Zr–N bond cleavage in Zr(OH)3-NH2 (a cluster model of an oxidized zirconium nitride surface) by OH⁻ in aqueous solution, 3 further explicit waters, etchant at 1 mol/L, hydrolysis
functional: DLPNO-CCSD(T)/CBS//B3LYP-D4 plus ωB97M-V/SMD solvation
remark: this method missed its lab check; the metal has fewer neighbors than in many solids, so may react far more easily than its film; the metal may hold too few waters; ωB97M-V's barriers on metals are below measured ones
overall free-energy barrier ΔG‡ (25 °C, largest climb from the reactants or any earlier minimum): 44.0 kJ/mol
log10 of the Eyring rate constant per bond (s⁻¹) at 25 °C and 1 M etchant: 5.1

bare Cu(111) slab, inhibitor layer of methanesulfonic acid (bound by MeSO3H → CH3SO3* + ½ H2), 1.48 nm² cell, 0.7 molecules per nm²
functional: r2SCAN+rVV10
mean d_O-Cu at the adsorbate-surface interface: 2.09 Å
average Bader charge on each molecule's largest adsorbed fragment: -0.71 e
μ_cell(inhibited) − μ_cell(uninhibited), positive for the positive end outward: 0.56 e Å

wurtzite GaN in P63mc, vacancy of Ga, charge -2, spin 1/2, about Cs symmetry, nucleus: Ga with 4 N at 1.92 to 1.95 Å, 1.93 Å from the atom with the most spin
functional: DD-PBE0 on HSE06 geometries
nuclear quadrupole coupling constant (NQCC) of gallium-69: -14.3 MHz
net unpaired spin inside the atomic Voronoi polyhedron: -0.002 electrons

a-Ga-Zn-O (cation ratio Ga:Zn = 1:5), O atom (neighbours Ga at 1.82 Å (which has 3 O), Zn at 1.93 Å (4 O), Zn at 2.09 Å (4 O); 2.88 Å from the defect) at an O vacancy (charge +1; the missing O was bonded to 1 Ga and 3 Zn; nearest metals Ga at 1.7 Å, Zn at 1.9 Å, Zn at 2.2 Å, Zn at 2.7 Å and Zn at 3.3 Å)
functional: HSE06 on r2SCAN geometries
remark: a learned potential made the glass; the structure isn't a minimum in HSE06; this form is never the stable one in HSE06
s-projected atomic spin population (PAW sphere): 0.004 electrons
l = 1 projected spin population in the atom's PAW augmentation sphere: 0.075 electrons

amorphous indium gallium zinc oxide with an atomic ratio of In:Ga:Zn = 3:1:2, In atom (bonded to 5 O; 3.65 Å from the defect) at interstitial H (charge -1; as a hydroxyl; nearest metals Ga at 2.4 Å, In at 2.6 Å, In at 2.7 Å, Zn at 3.3 Å and In at 3.6 Å)
functional: DFT (r2SCAN)
remark: such values missed their lab check, which had only other elements; a learned potential made the glass; it may ionize in a larger cell; metals trap two of the electrons, and in HSE06 such forms are almost never as stable as charge +1
C_Q (e²qQ/h) of ¹¹⁵In: 180 MHz
EFG asymmetry parameter η: 0.34

anatase TiO2 supercell of 16 formula units with 1 N and 1 F substituting for O, lowest arrangement found, stress-free, space group Pmm2, the ideal anatase cell's axes a ≤ b
functional: DFT (LDA)
remark: not checked against measurements
a-axis lattice constant: 3.743 Å
length of lattice vector b: 3.759 Å
c-axis lattice constant: 9.459 Å
volume per formula unit: 33.27 Å^3

step MoBr4* + Zn* → MoBr3* + ZnBr* on Mo(110) with a preadsorbed Zn coverage of 14.3 nm⁻², 1.12 nm² cell
functional: harmonic transition-state theory on rev-vdW-DF2
remark: this method missed its lab check on clean surfaces' barriers; the barrier may be too low, as DFT didn't follow the whole path; DFT didn't follow the whole path; may be too fast, as any rise to the separated fragments isn't counted
log10 k_fwd (s⁻¹ per site, unit coverages) at 200 °C: 11.3
log10 k_fwd (s⁻¹ per site, unit coverages) at 300 °C: 11.6
log10 k_fwd (s⁻¹ per site, unit coverages) at 400 °C: 11.8

reaction Si3H8* → SiH3SiH2* + SiH3* on Si-terminated tetragonal MoSi2(112) precovered with 12.1 O per nm², 1.24 nm² cell
functional: rev-vdW-DF2
remark: this method missed its lab check on clean surfaces' barriers; the surface itself rearranges; the layer has a lower arrangement that the search missed; may include a further rebuilding of the surface; a lower path, on which other bonds change too, may exist; only an estimate, as no saddle converged
activation barrier relative to the adsorbed reactant: 1.22 eV
Ea,rev (from separately adsorbed products): 1.16 eV

a-Ga-Zn-O (cation ratio Ga:Zn = 1:1), Ga atom (neighbours O at 1.82, 1.92 and 1.92 Å; nearest metal Zn at 3.06 Å; 1.77 Å from the defect) with the most spin in its sphere at an O vacancy (charge +1; the missing O was bonded to 2 Ga and 1 Zn; nearest metals Ga at 1.8 Å, Zn at 2.2 Å, Ga at 2.9 Å, Zn at 2.9 Å and Ga at 3.2 Å)
functional: HSE06 on r2SCAN geometries
remark: a learned potential made the glass; this form is never the stable one in HSE06
s-projected atomic spin population (PAW sphere): 0.144 electrons
l = 1 projected spin population in the atom's PAW augmentation sphere: 0.127 electrons
spin-up minus spin-down d occupation in the atom's PAW sphere: 0.004 electrons

amorphous InGaZnO4 (cooled at 270 K/ps), O atom (bonded to 2 Ga and 2 Zn at 1.84 to 2.04 Å), defect-free, quenched sample 6
functional: HSE06 on r2SCAN geometries
remark: such values missed their lab check; a learned potential made the glass
¹⁷O C_Q: -3.31 MHz

elementary step SiBrN(CH3)2* + * → N(CH3)2* + SiBr* on Si-terminated Mo3Si(110)
functional: harmonic transition-state theory on r2SCAN+rVV10//rev-vdW-DF2
remark: the same calculation in rev-vdW-DF2 missed its lab check on barriers
log₁₀ of the forward rate constant kf (s⁻¹) at 200 °C: 6.6
log₁₀ of the forward rate constant kf (s⁻¹) at 300 °C: 7.9
log₁₀ of the forward rate constant kf (s⁻¹) at 400 °C: 8.8
lg(k_rev/s⁻¹) at 300 °C, site-normalised, unit coverages: 10.1

free-standing Hf0.5Zr0.5O2 slab (parent phase: monoclinic P21/c, orientation: (010), cation layers: 6), Hf and Zr in alternate planes, with 1 HCl taken up on each face per 27 Å² cell
functional: r2SCAN+rVV10
remark: not checked against measurements; sensitive to the arrangement of H; the k-mesh can miss a band edge
IP (surface with the higher vacuum level): 7.97 eV
IP (surface with the lower vacuum level): 7.93 eV
electron affinity χ on the side with the higher vacuum level: 3.97 eV
electron affinity of the surface with the lower vacuum level: 3.93 eV
theoretical band gap (counting any surface states): 4.0 eV

the gas-phase dissociative electron attachment e⁻ + HfCpBr → HfCp + Br⁻
functional: CCSD(T)//ωB97X-D3(BJ)
remark: not checked against measurements; a ground state's spin is unsure; spin-contaminated
thermochemical reaction threshold ΔE(0 K): 1.39 eV

amorphous-phase Al2SiO5, reaction Si-O + HF → Si-F + H-O of one molecule with one Si-O bond, lowest found in a search over such bonds
functional: PBE0-D3(BJ) on r2SCAN+rVV10 geometries
remark: barely checked against measurements; a learned potential made the glass; probably about 0.2 eV too low, to judge by coupled cluster on molecules; the search is unsure in glasses with a metal; the molecule may have easier ways to react; the attacked bond doesn't fully break
TS energy (relative to the isolated molecule and bare glass): -0.08 eV

bare W(110) slab, reaction [C2H3O2]* + HfCp(NMe2)3 → NMe2* + [C2H3O2]Hf(C5H5)(NMe2)2* (HfCp(NMe2)3 = (cyclopentadienyl)tris(dimethylamido)hafnium) at a full inhibitor layer of acetic acid (bound by AcOH → C2H3O2* + ½ H2; 7.4 per nm²), less one molecule per cell,, 1.48 nm² cell, gas at 10 Pa
functional: transition-state theory on r2SCAN+rVV10
remark: not checked against measurements; from a constrained structure, not a true saddle; the final products' energy is unknown; with estimated vibrations
log10 of the net turnover frequency in s⁻¹ at 150 °C, neglecting competing reactions: -75.6
log10 of the net turnover frequency in s⁻¹ at 250 °C, neglecting competing reactions: -62.6
log10 of the net turnover frequency in s⁻¹ at 350 °C, neglecting competing reactions: -53.6

fcc Cu(111) leads across roughly 10 Å of liquid-quenched W5Si3, the lowest in energy of 3 small samples, listed from the bottom up, close-packed rows parallel, the two leads twinned
functional: PBEsol + Landauer transport
remark: the same calculation in r2SCAN missed its lab check on sharp joins of pure metals; a learned potential made the glass
RA: 2.44 fΩ m²
mean electron reflection probability: 73.1 %
area-normalized Landauer conductance: 0.2996 ×10¹⁵ S/m²